DFT results

hexagonal AlPdLu (P$\bar{6}$2m) by r²SCAN+rVV10 (remark: doubtful) → electronic density of states near the Fermi level (within about 0.2 eV) 0.571 states/eV per atom
(100) tetragonal InZn$_2$La$_2$ surface (P4/mbm), 14.4 Å thick layer by AM05 → electronic density of states near the Fermi level (within about 0.2 eV) 0.860 states/eV per atom
(10$\bar{1}$1) hexagonal Pd$_3$Ta surface (P6$_3$/mmc), 13.2 Å thick layer by GAM → electronic density of states near the Fermi level (within about 0.2 eV) 0.537 states/eV per atom
tetragonal AlHf$_4$P (I422) by MS1 → electronic density of states near the Fermi level (within about 0.2 eV) 0.396 states/eV per atom